First-principles data

Formula & Method & Remark & Adsorption energy from the free atom (negative if bound) [eV] \\
\hline
a single Re adatom on Al(111) & RPBE & the same calculation in r2SCAN+rVV10 missed its lab check on metal adatoms; the adatom is metastable, as it's lower once it enters or rearranges the surface; functionals disagree on its spin & -3.848 \\
single Hf atom adsorbed on Rh(110) & RPBE & the same calculation in r2SCAN+rVV10 missed its lab check on metal adatoms; the adatom is metastable, as it's lower once it enters or rearranges the surface & -7.438 \\
single Sb adatom on F-terminated Si(111) (one F per surface Si atom) & HSE06+D3(BJ)//r2SCAN+rVV10 & not checked against measurements; the adatom is metastable, as it's lower once it enters or rearranges the surface; an idealized termination & -0.185 \\
single Fe atom adsorbed on Ni(100) & RPBE & the same calculation in r2SCAN+rVV10 missed its lab check on metal adatoms & -3.837 \\